Simulation summary

## Fe5NiSi2 (space group P-4m2)
r²SCAN results
enthalpy of formation: -0.28 eV per atom

## monoclinic Au6Zn5Al (space group C2/m, #12)
r²SCAN results
enthalpy of formation: -0.24 eV per atom